First-principles data

## substitutional Al on the Hf site with a paired O vacancy at the 180° domain boundary on the (010) plane in polar Pca2₁ HfO2, wall without tetragonal-mode reversal or polar-layer shift, moving with O kept inside its metal tetrahedron, one q = +1 complex per 53 Å² of wall, located at (0, 0, 0) and (-0.25, -0.25, 0.25) in the non-polar parent cell, 3-fold O site
r2SCAN+rVV10 results
remark: not checked against measurements; the wall slides freely from some places; uncorrected for its images' field, which can attract the wall
overall energy barrier for the domain wall to pass the defect, easier direction: 1.511 eV
ΔE_barrier for the DW to pass the defect, overall, harder direction: 1.567 eV

## a-In-Ga-O (cation ratio In:Ga = 1:5), O atom (bonded to 3 Ga at 1.88 to 1.91 Å), pristine, quenched model 2
r2SCAN with semicore states results
remark: such values missed their lab check; a learned potential made the glass
NQCC C_Q for ¹⁷O: 6.47 MHz